First-principles data

r²SCAN+rVV10 gives Rb₂GeBr₆ (space group Fm3̄m, No. 225) a mass density of 4.29 g cm⁻³, a signed distance to the hull of all other phases (positive above) of -4 meV/atom and a cohesive energy per atom of 2.88 eV per atom.
r²SCAN+U gives Co₂Cs₃O₅ (space group P1, No. 1) a mass density of 4.97 g cm⁻³ and a signed distance to the hull of all other phases (positive above) of 42 meV/atom.
r2SCAN gives Au₃RbCs₂ (space group Immm, No. 71) a mass density of 6.60 g cm⁻³, a signed distance to the hull of all other phases (positive above) of 32 meV/atom and a cohesive energy per atom of 2.38 eV per atom.
r²SCAN+rVV10 predicts that In₂AuAgSe₄ (space group Pc, No. 7) has a mass density of 6.51 g cm⁻³, a signed distance to the hull of all other phases (positive above) of 46 meV/atom and a cohesive energy per atom of 3.31 eV per atom.
r²SCAN+rVV10 gives Cs₂Se₅ (space group P2₁2₁2₁, No. 19) (no spin) a mass density of 4.38 g cm⁻³ and a cohesive energy per atom of 2.87 eV per atom.
r2SCAN gives Rb2HgTe (space group Fm-3m) a mass density of 5.17 g cm⁻³, a signed distance to the hull of all other phases (positive above) of 7 meV/atom and a cohesive energy per atom of 1.96 eV per atom.
r²SCAN+rVV10 gives AgAuF6 (space group P21/c) a mass density of 5.74 g cm⁻³, a signed distance to the hull of all other phases (positive above) of 15 meV/atom and a cohesive energy per atom of 2.73 eV per atom.
r²SCAN+rVV10 predicts that Pd₅Bi₂O₈ (space group P4̄m2, No. 115) has a mass density of 9.20 g cm⁻³ and a cohesive energy per atom of 4.14 eV per atom.
r²SCAN+rVV10 predicts that BiAuCs₂ (space group Cmcm, No. 63) has a mass density of 6.55 g cm⁻³, a signed distance to the hull of all other phases (positive above) of -34 meV/atom and a cohesive energy per atom of 2.50 eV per atom.
r²SCAN+rVV10 gives 1T-iron dichloride a mass density of 3.33 g cm⁻³ and a cohesive energy per atom of 3.66 eV per atom. In the lab, FeCl2 (CdCl2 type, R-3m) shows a density of 3.16 g/cm³ (artificial material). In the lab, FeCl2 (R-3m) shows a cohesive energy of 3.47 eV per atom (heats of formation).
r2SCAN gives SnFeBa₂O₆ (space group P4mm, No. 99) a mass density of 6.80 g cm⁻³, a cohesive energy per atom of 5.20 eV per atom and an electronic DOS g(EF) of 0.135 per eV per atom.
r²SCAN+rVV10 predicts that In₂HgSeS₃ (space group P1, No. 1) has a mass density of 5.47 g cm⁻³, a signed distance to the hull of all other phases (positive above) of 44 meV/atom and a cohesive energy per atom of 3.16 eV per atom.
r²SCAN+rVV10 predicts that V₂Ag₆F₉ (space group P3, No. 143) has a mass density of 6.59 g cm⁻³, a signed distance to the hull of all other phases (positive above) of 31 meV/atom, a cohesive energy per atom of 4.15 eV per atom and an electronic DOS g(EF) of 0.25 per eV per atom.
r²SCAN+D4 predicts that Nb2I5Cl (space group Pmmn) (no spin) has a mass density of 5.06 g cm⁻³ and an electronic DOS g(EF) of 1.109 per eV per atom.
r2SCAN gives V4GeSiC2 (space group P-6m2) a mass density of 5.95 g cm⁻³, a cohesive energy per atom of 5.87 eV per atom and an electronic DOS g(EF) of 0.57 per eV per atom.
PBE predicts that LiCl (space group F-43m) has a mass density of 1.68 g cm⁻³, a signed distance to the hull of all other phases (positive above) of -1873 meV/atom and a cohesive energy per atom of 3.39 eV per atom. In the lab, LiCl (NaCl structure, Fm-3m) shows a cohesive energy of 3.42 eV per atom. In the lab, LiCl (rock-salt, Fm-3m) shows a density of 2.068 g/cm³ (298 K).
r2SCAN gives CdNaCsO₂ (space group P2₁/c, No. 14) a mass density of 5.18 g cm⁻³, a signed distance to the hull of all other phases (positive above) of 38 meV/atom and a cohesive energy per atom of 2.98 eV per atom.
r²SCAN+U gives FeSm₂SbO₇ (space group Imma, No. 74) a mass density of 7.02 g cm⁻³ and a signed distance to the hull of all other phases (positive above) of -5 meV/atom.
r2SCAN predicts that V₂CdCs₂O₆Cl₂ (space group Cm, No. 8) has a mass density of 3.90 g cm⁻³, a signed distance to the hull of all other phases (positive above) of -4 meV/atom and a cohesive energy per atom of 4.73 eV per atom.
r2SCAN gives Be₁₁Fe₆Y₂ (space group R3̄m, No. 166) (no spin) a mass density of 4.98 g cm⁻³, a cohesive energy per atom of 4.01 eV per atom and an electronic DOS g(EF) of 0.85 per eV per atom.
r2SCAN predicts that CaTe₂O₅ (space group P2₁/c, No. 14) has a mass density of 4.56 g cm⁻³, a signed distance to the hull of all other phases (positive above) of -15 meV/atom and a cohesive energy per atom of 4.36 eV per atom.
r2SCAN predicts that NaGeB3 (space group Cm) has a mass density of 3.43 g cm⁻³ and a cohesive energy per atom of 4.81 eV per atom.
r2SCAN predicts that FeRh2Zn (space group Fm-3m) has a mass density of 10.24 g cm⁻³, a cohesive energy per atom of 4.65 eV per atom and an electronic DOS g(EF) of 0.375 per eV per atom.
r2SCAN predicts that CrInRbF₄ (space group Cm, No. 8) has a mass density of 4.03 g cm⁻³, a signed distance to the hull of all other phases (positive above) of 222 meV/atom and a cohesive energy per atom of 3.92 eV per atom.